Calculated properties

When a lead dopant on an aluminum site in AlN (net charge +1 e) is calculated with PBEsol (partly with r2SCAN force constants) + T-matrix (remark: not checked against measurements; the defect's scattering is probably a little low; a charged defect's resonance can depend on the cell's size; from a small supercell, whose images affect the defect strongly), the lowest resonance frequency of phonon scattering from scattering phase shifts, sharp and broad resonances alike is 2.9 THz.

When antisite boron on the nitrogen sublattice neighboring a carbon dopant on a nitrogen site in h-BN (-1 charge state, lattice parameters fixed at experimental values) is calculated with r²SCAN (remark: such values missed their lab check), the N 1s binding energy shift from the defect-free crystal in the initial-state approximation, for one atom 2.3 Å from the defect centre (lower value of 2 site types at this distance) is -1.57 eV, the N 1s BE shift vs. defect-free bulk in the initial-state approximation (single atom 2.3 Å from the defect centre, higher-valued of 2 environments at this distance) is -1.27 eV, the N 1s ΔBE (initial state, defective minus perfect crystal, 2-atom average at 3.3 Å from the defect center) is -0.99 eV, the N 1s ΔBE (initial state, defective minus perfect crystal, 2-atom average at 3.4 Å from the defect center) is -1.02 eV, the N 1s binding energy shift from the defect-free crystal in the initial-state approximation, for one atom 3.7 Å from the defect centre (lower value of 2 site types at this distance) is -0.92 eV and the N 1s BE shift vs. defect-free bulk in the initial-state approximation (single atom 3.7 Å from the defect centre, higher-valued of 2 environments at this distance) is -0.75 eV.

We ran HSE06 ΔSCF on r2SCAN+rVV10 geometries on an O atom (in HOZn; bonded to H and Zn, and to Hf of the surface) of the adsorbed product of the step O-ZnEt* + H2O → O-Zn(OH)* + C2H6 (earlier: ZnEt2 binds at O-H and loses Et as C2H6) on hydroxylated m-HfO2(-111) slab with 2.3 singly coordinated and 2.3 bridge-bonded OH groups per nm² of surface (adsorbed at an areal density of 0.76/nm²) (remark: its lab check passed, but had no case like this; the product may have lower forms) and found that its O 1s binding energy (referenced to the vacuum level of the adsorbate-free surface, calibrated to one measured line) is 536.81 eV and its XPS chemical shift of O 1s from the substrate component is 1.61 eV.

We ran HSE06 on r2SCAN+rVV10 geometries on wurtzite-structure GaN containing 37.5 at.% magnesium and 12.5 at.% tungsten relative to total cations (zero stress, single Ga24Mg18W6N48 SQS, homogeneous polarization switching via the nonpolar h-BN-like phase) (remark: an electronic state is unsure) and found that its calculated energy band gap (at the transition state) is 0.76 eV.

We ran HSE on a boron dopant on a silicon site neighboring potassium in an interstitial position in low quartz (SiO2) (global-minimum configuration found for each charge state) (remark: depends on the cell's size; not checked against measurements) and found that its linear pressure coefficient of ε(+1/0) − E_VBM is -71 meV/GPa and its pressure coefficient of EC − ε(+1/0) is 176 meV/GPa.

When RuH2(PF3)4 adsorbed on Ru(0001) precovered with 7.5 O per nm² (1.59 nm² cell) is calculated with optB88-vdW//rev-vdW-DF2 (remark: the same calculation in rev-vdW-DF2 missed its lab check on clean surfaces; an adsorbed state may be short-lived; it may split as it lands), the adsorption energy E_ads (negative = bound) is -1.14 eV.

We ran r2SCAN ΔSCF on r2SCAN+rVV10 geometries on an O atom (in a molecule with no bond to the surface; bonded to C and Si; accepting 2 H bonds from O) of intact adsorbed SiMe3(OEt) on OH- and H-passivated Si(100)-2×1 (one of each per dimer, OH lining one side of the row and H the other) (adsorbed at an areal density of 0.85/nm²) (remark: not checked against measurements; the surface is metastable, as it has a lower form) and found that its core-level O 1s binding-energy shift (relative to O bonded to C and Si in gaseous SiMe3(OEt)) is 0.14 eV, its initial-state part of the O 1s shift (relative to O bonded to C and Si in gaseous SiMe3(OEt)) is 1.56 eV and its final-state (screening) part of the O 1s shift (relative to O bonded to C and Si in gaseous SiMe3(OEt)) is -1.42 eV.

When a tin dopant on an aluminum site in rhombohedral LaAlO3 (space group R-3c) (net charge -1 e) is calculated with r²SCAN, the ⟨q_Bader⟩ over 2 O atoms at 2.1 Å from the defect centre is -1.46 e, the ⟨q_Bader⟩ over 4 O atoms at 2.2 Å from the defect centre is -1.46 e, the ⟨q_Bader⟩ over 2 La atoms at 3.1 Å from the defect centre is 2.01 e, the ⟨q_Bader⟩ over 4 La atoms at 3.4 Å from the defect centre is 2.13 e, the ⟨q_Bader⟩ over 2 La atoms at 3.5 Å from the defect centre is 2.15 e and the ⟨q_Bader⟩ over 2 Al atoms at 3.7 Å from the defect centre is 2.51 e.

We ran optB86b-vdW on r2SCAN geometries on a silver dopant on an aluminum site in AuAl2 (space group Fm-3m) (element-rich limits at μi = μi(pure element) or where a vacancy formation energy reaches zero, other compounds neglected) (remark: not checked against measurements) and found that its defect formation energy of dissolved Ag, Au-rich chemical potentials, bulk Ag reference is 0.28 eV and its defect formation energy of dissolved Ag, Al-rich chemical potentials, bulk Ag reference is 0.94 eV.

When Pb-substituted Ruddlesden-Popper Sr5Ti4O13 (2 Pb on Sr sites per 2 f.u.) (lowest-energy arrangement found, stress-free, space group P-1, axes of the ideal Ruddlesden-Popper cell with a ≤ b, single domain at 0 K, clamped strain) is calculated with GGA-PBEsol (remark: the same calculation in r2SCAN+rVV10 missed its lab check; a very soft mode makes the permittivity uncertain along one axis; functionals disagree over twofold along one direction), the isotropic average of the static dielectric tensor is 334, the static dielectric constant along a is 770, the static dielectric tensor component εbb is 123 and the static dielectric constant along c is 110.

When the gas-phase protolysis Sc(MeCp)3 + HCOOH → Sc(HCOO)(MeCp)2 + MeCpH (MeCpH: 1-methylcyclopentadiene) is calculated with PBE0-D3(BJ)//ωB97X-D3(BJ) (remark: the same calculation in ωB97M-V missed its lab check on activation energies), the ΔH‡(298 K) relative to separated reactants on the singlet surface is -54.9 kJ/mol.

When the oxidation by H2O2(aq) combined with H3O⁺ of the indium-arsenic bond in the In(OH)2(H2O)-AsH2 cluster used to model InAs (extra explicit H2O: 3, etchant: 1 M and preassociated, oxidation: multistep) is calculated with PBE0-D3(BJ)/SMD//B3LYP-D4 (remark: this method missed its lab check; includes the metal's uptake of water; the metal may hold too few waters), the ΔGRC relative to isolated reactants (T = 25 °C) is -56.2 kJ/mol, the Gibbs energy of the first transition state relative to the separated reactants, As-O forms and O-O breaks, 25 °C is 30.5 kJ/mol, the ΔG of TS2 vs. separated reactants (In–O formation, 25 °C) is -307.6 kJ/mol and the Gibbs energy of the second intermediate relative to the separated reactants (with the bond whole and a new group other than water on the metal after the oxidant has split, 25 °C) is -320.7 kJ/mol.

We ran r²SCAN on sp²-bonded amorphous BN with a single Sb interstitial (charge 0 e, most stable site in each amorphous cell, cell-averaged) (remark: this method missed its lab check; the glass is a bond-switching model; the guest binds to a flaw of the glass in some cells) and found that its d_min(Sb–X), X = any neighbouring atom is 2.16 Å.

We ran r²SCAN on an O atom (bonded to 1 In and 2 Ga; 3.03 Å from the defect) at interstitial H (charge -1; as H on metal; nearest metals Ga at 1.8 Å, In at 2.0 Å, In at 2.7 Å, Ga at 3.2 Å and In at 3.4 Å) in amorphous In-Ga-O with In:Ga = 1:2 (remark: such values missed their lab check; a learned potential made the glass; usually not the lowest form at this charge) and found that its ¹⁷O NMR quadrupolar coupling parameter C_Q is 4.67 MHz and its electric-field-gradient (EFG) asymmetry η is 0.47.

When HfSiO4/Si(001) interface with a nearby oxygen vacancy (0.7 Å into amorphous HfSiO4 from interface 2, the lower Si(001) face against HfSiO4, site bonded to 2 Hf + 1 Si) is calculated with HSE (remark: one site in one model; not converged with the cell's size; a lower structure may be missing; this method missed its lab check), the +2/0 CTL with respect to the VBM of Si is 0.01 eV, the depth of the (+2/0) transition level below the Si conduction band edge is 1.11 eV, the ε(+2/0) − E_VBM, a-HfSiO4 is 3.33 eV and the separation between the amorphous HfSiO4 conduction-band edge and the +2/0 trap level, EC − Et is 2.57 eV.

When Σ3 (112)[1-10] symmetric tilt grain-boundary diffusion of the substitutional Cu–vacancy pair, vacancy on Ru sites, in CsCl-type RuAl is calculated with GGA-PBEsol (remark: not checked against measurements), the migration barrier along [1-10] is 2.40 eV.

We ran GGA-PBEsol on a single Ni atom adsorbed on Mo(110) at a biaxial strain of −1.5% (remark: not checked against measurements) and found that its adatom migration barrier for hopping in the most favourable direction is 0.441 eV.

We ran r²SCAN on an O atom (bonded to 2 Ga and 1 Zn; to 1 In, 2 Ga and 1 Zn without the defect; 3.15 Å from the defect) at an O vacancy holding one H (charge -1; as H on metal; the missing O was bonded to 2 In and 2 Ga; nearest metals Ga at 1.6 Å, In at 2.1 Å, Ga at 2.2 Å, In at 2.8 Å and Zn at 3.4 Å) in non-crystalline In–Ga–Zn oxide with [In]:[Ga]:[Zn] = 3:2:1 (remark: such values missed their lab check; a learned potential made the glass; it may ionize in a larger cell; metals trap two of the electrons, and in HSE06 such forms are almost never as stable as charge +1; the sign means little, as η is near 1) and found that its ¹⁷O NMR quadrupolar coupling parameter C_Q is 3.58 MHz and its electric-field-gradient (EFG) asymmetry η is 0.93.

When a Ga atom (bonded to 4 O; to 5 O without the defect; 3.75 Å from the defect) at an O vacancy holding two H (charge 0; as two H on metals; the missing O was bonded to 2 Ga and 1 Zn; nearest metals Ga at 1.7 Å, Zn at 1.8 Å, Ga at 2.1 Å, Ga at 3.0 Å and Ga at 3.3 Å) in amorphous Ga-Zn-O with Ga:Zn = 2:1 is calculated with r²SCAN (remark: such values missed their lab check; a learned potential made the glass), the C_Q(⁷¹Ga) is 18.6 MHz and the electric-field-gradient (EFG) asymmetry η is 0.73.

We ran harmonic transition-state theory on rev-vdW-DF2 on the reaction Ni(iPr-dad)2* → Ni(iPr-dad)* + iPr-dad* on Al-terminated NiAl(100) (iPr-dad: 1,4-diisopropyl-1,4-diazabutadiene) (remark: this method missed its lab check on barriers; the path may rise further; only an estimate, as no saddle converged) and found that its log10 kf(200 °C) in s⁻¹ is 11.7, its log10 kf(300 °C) in s⁻¹ is 11.9, its log10 kf(400 °C) in s⁻¹ is 12.0, its log10 of the backward rate constant in site⁻¹ s⁻¹ at 300 °C and unit coverages is -29.5 and its log10 of the reaction probability per gas-surface collision at 300 °C is 0.0.

We ran RPBE on B at the symmetric Σ9 (114)[1-10] tilt GB in Ir (fcc) (0.8 solute atoms/nm²) (remark: the same calculation in r2SCAN missed its lab check; a lower structure may exist) and found that its solute segregation energy from its most stable site in bulk Ir to the most favourable segregation site (negative for exothermic segregation) is -1.56 eV.

We ran rev-vdW-DF2 on CH3NCH2/Al-terminated Al3Ta(110) with an O precoverage of 8.6 nm⁻² (in-plane cell area 1.4 nm²) (remark: the surface itself rearranges; the layer has a lower arrangement that the search missed; the search may have missed a lower arrangement of the layer) and found that its net atoms-in-molecules (AIM) charge of the adsorbate is -1.54 e, its Δφ on adsorption is -0.54 eV and its wavenumber of the stiffest harmonic adsorbate mode is 2988 cm-1.

We ran RPBE on a lone Ni adatom at a step of Rh(100) whose edge runs along a close-packed row (remark: the same calculation in r2SCAN+rVV10 missed its lab check on metal adatoms) and found that its adsorption energy of the adatom attached to the step from the lower terrace, free-atom reference (negative = bound) is -4.045 eV.

We ran HSE06 on r2SCAN geometries on an In atom (bonded to 5 O and 2 H; to 6 O without the defect; 1.86 Å from the defect) at an O vacancy holding two H (charge 0; as two H on metals; the missing O was bonded to 3 In and 1 Ga; nearest metals In at 2.1 Å, Ga at 2.2 Å, In at 2.3 Å, In at 2.4 Å and In at 3.3 Å) in amorphous In-Ga oxide (In:Ga = 3:1) (remark: such values missed their lab check, which had only other elements; a learned potential made the glass; the sign means little, as η is near 1) and found that its C_Q(¹¹⁵In) is 111 MHz.

We ran ωB97M-V//r2SCAN+rVV10 on the reaction ZrBr* + F* + HBr(g) → ZrBr2* + HF(g) at a top Zr atom (originally bonded to 6 F; already out on the surface, 6.4 Å from its lattice site) on fluorinated monoclinic ZrO2(-111), with 18.0 F per nm² (in a rebuilt form of the surface, 1.33 nm² cell) (remark: not checked against measurements; the surface has many rebuilt forms, and lower ones may exist; the surface is metastable, as it has a lower form) and found that its reaction energy for uptake of the ligand is 0.26 eV.

When a magnesium dopant on a zinc site neighboring a tungsten dopant on an indium site in InGaZnO4 (space group P2/m) (Ga and Zn ordered in rows, charge +2, spin 1/2, on the In site with 6 O at a mean 2.19 Å, about C1 symmetry, nucleus: O with 1 W at 2.01 Å, 1 Zn at 2.06 Å and 2 In at 2.22 to 2.24 Å, 2.01 Å from the atom with the most spin, the higher in isotropic coupling's size of 2 such) is calculated with DD-PBE0 on HSE06 geometries (remark: sensitive to the k-mesh), the isotropic ¹⁷O hyperfine constant A_iso is -4.03 MHz, the uniaxial hyperfine constant b of the oxygen-17 nucleus (A∥ = a + 2b) is -5.26 MHz, the ¹⁷O NQCC is -0.93 MHz and the local spin population from Voronoi analysis is 0.043 electrons.

When gaseous PbF2 (name: lead difluoride) is calculated with binary-encounter-Bethe (BEB) theory on G0W0 levels//ωB97X-D3(BJ) (remark: this method missed its lab check; too low, as an outer core shell is left out), the total electron-impact ionization cross section at the peak is 6.19 Å².

We ran rev-vdW-DF2//r2SCAN+rVV10 on the reaction O(surface) + 2 HF(g) → 2 F(surface) + H2O(g) on fluorinated monoclinic ZrO2(001) surface bearing 7.5 bridging F/nm², after 1.9 O/nm² were each substituted by 2 F (surface area of 1.07 nm² per cell) (remark: not checked against measurements; a rebuilt layer, which a real surface needn't reach) and found that its average ΔE of reaction over the coverage range from zero to the present coverage is -1.59 eV and its mean reaction energy between 0.9 nm⁻² and this coverage is -1.54 eV.

When gaseous HfCl4(AsH3) (name: (arsine)tetrachlorohafnium) is calculated with G0W0@ωB97X-D3(BJ)//ωB97X-D3(BJ) (remark: not checked against measurements), the ionization energy of occupied level 7, counted from the highest, degenerate levels grouped is 13.2 eV, the ionization energy of occupied level 8, counted from the highest, degenerate levels grouped is 14.1 eV, the ionization energy of occupied level 9, counted from the highest, degenerate levels grouped is 14.5 eV, the ionization energy of occupied level 10, counted from the highest, degenerate levels grouped is 22.0 eV, the ionization energy of occupied level 11, counted from the highest, degenerate levels grouped is 24.4 eV and the ionization energy of occupied level 12, counted from the highest, degenerate levels grouped is 24.8 eV.

When the reaction CH3C(CH3)N* → CH3CCH3* + N* on Al-terminated Ni2Al3(10-11) is calculated with rev-vdW-DF2 (remark: not checked against measurements), the ΔE_rxn (species adsorbed separately) is -0.82 eV.

We ran HSE on a silicon-site vacancy neighboring hydrogen in an interstitial position in β-Si3N4 (space group P6_3/m) (net magnetization 0 μB (q = -1), 1 μB (q = -2), metastable geometry for q = -2) (remark: one charge is never the lowest (negative U)) and found that its mass-weighted structural difference ΔQ = (Σ mi ΔR_i²)^½ between charge states -1 and -2 is 3.91 amu^½ Å and its ΔR_max between charge states -1 and -2 is 0.87 Å.

We ran HSE on substitutional gold in Ge (at the measured lattice, charge -2, spin 1/2, about Cs symmetry, nucleus: Ge with 4 Ge at 2.43 to 2.46 Å, 6.12 Å from the atom with the most spin) (remark: sensitive to the k-mesh; the isotropic part lacks core polarization) and found that its ⁷³Ge hyperfine principal value A1 (ordered by increasing magnitude) is -6.70 MHz, its ⁷³Ge hyperfine principal value A2 (ordered by magnitude) is -6.73 MHz and its largest-magnitude principal value of the ⁷³Ge hyperfine tensor is -9.50 MHz.